DFT results

willemite-II Si3N4
functional: DFT (PBEsol)
energy difference ΔE with respect to the P31c phase: 83.82 meV per atom